Computed values

- ZnGa2SnP4 in I-42m, (103) surface: r2SCAN γ_surf 0.9 J/m²
- Hf5Hg3 in P4/mmm, (104) surface plane: r2SCAN γ_surf 1.6 J/m²
- Ni3Pd in I4/mmm, (213) surface plane: r2SCAN γ_surf 2.1 J/m²
- Ca2PtCu in P21/m, (100) surface: r2SCAN γ_surf 0.6 J/m²
- fcc Sc, (111) surface plane: r2SCAN γ_surf 1.3 J/m²
- AgGaS2 in Pna21, (100) surface: r2SCAN γ_surf 0.4 J/m²
- Y6GeS4 in Cmcm, (013) surface plane: r2SCAN+rVV10 γ_surf 1.2 J/m²
- Rh2CdGa in P4/mmm, (103) surface plane: r2SCAN γ_surf 1.7 J/m²
- NiBeP in F-43m, (311) surface plane, nonmagnetic calculation: r2SCAN γ_surf 1.5 J/m²
- Si2BP in I-42d, (114) surface: r2SCAN (remark: may be polar) γ_surf 1.8 J/m²
- Ti4CN2 in Cmcm, (130) surface plane: r2SCAN+rVV10 γ_surf 2.3 J/m²
- Fe3Ni in Cmmm, (100) surface: r2SCAN γ_surf 2.4 J/m²
- Ga4As3P in P-43m, (331) surface plane: r2SCAN (remark: may be polar) γ_surf 1.0 J/m²
- BaTl2Sb in P4mm, (103) surface plane: r2SCAN+rVV10 γ_surf 0.6 J/m²
- K2Pb2Te3 in C2/c, (100) surface plane: r2SCAN+rVV10 γ_surf 0.3 J/m²
- Nb3N in Pnma, (111) surface plane: r2SCAN γ_surf 2.6 J/m²
- dimorphite (As4S3) in Pnma, (210) surface: r2SCAN+rVV10 γ_surf 0.2 J/m²
- Hf2ZrGe2 in P4/mbm, (201) surface plane: r2SCAN γ_surf 1.9 J/m²
- Ag5Se3 in P-1, (010) surface: r2SCAN γ_surf 0.3 J/m²
- cubic KAlO2, (111) surface plane: r2SCAN (remark: perhaps lowered by a distortion) γ_surf 1.0 J/m²
- SrCo2Al9 in P6/mmm, (10-11) surface plane, nonmagnetic calculation: r2SCAN γ_surf 1.5 J/m²
- SrCaN in R3m, (01-18) surface plane: r2SCAN γ_surf 0.6 J/m²
- BaHgGeTe4 in Ama2, (110) surface: r2SCAN+rVV10 γ_surf 0.4 J/m²
- TiTaSi in Fddd, (133) surface: r2SCAN γ_surf 2.5 J/m²
- MnSc2O4 in Fd-3m, (100) surface: r2SCAN γ_surf 1.3 J/m²
- Fe5Ga in Cmmm, (021) surface plane: r2SCAN γ_surf 2.2 J/m²
- ZrNb7Ga24 in P4/mmm, (112) surface plane: r2SCAN γ_surf 1.6 J/m²
- Ga2Hf5N3 in R-3m, (01-15) surface plane: r2SCAN γ_surf 1.7 J/m²
- Si, (110) surface plane: r2SCAN γ_surf 1.7 J/m² [experiment: surface energy = 1.81 J/m² (single crystal, (110) face, double cantilever beam)]
- CaCdO2 in Pnma, (102) surface plane: r2SCAN γ_surf 1.0 J/m²
- In3Se4 in R-3m, (0001) surface plane: r2SCAN+rVV10 γ_surf 0.1 J/m²
- Cu2ZnSiTe2Se2 in C2, (11-1) surface plane: r2SCAN+rVV10 γ_surf 0.5 J/m²